LaPtSi2 (C2/c), Ga substituting for Si (3-fold site), 1 in 16 / PBEsol / electronic density of states near the Fermi level (within about 0.4 eV) 0.382 states/eV per atom
rock-salt tantalum carbide (Fm3̄m), substitutional Fe on the Ta site, on 1 of 16 sublattice sites / r2SCAN (remark: doubtful) / electronic density of states near the Fermi level (within about 0.4 eV) 0.332 states/eV per atom / net spin magnetisation per cell 3.641 Bohr magnetons / max. atomic spin moment m_s 3.377 Bohr magnetons
Sn3Ge13 (Cm), Ga substituting for Sn (site 1 of 3), 1 in 6 / MACE-MPA-0 (machine-learned potential) / substitution energy -0.24 eV
Co₂PdNi₆ (C2/m), neutral Co on the Pd site, 36-atom host supercell / r2SCAN / avg. 1NN radial relaxation around the defect (+ outward, − inward) -0.059 Å / greatest distance moved by any host atom 0.071 Å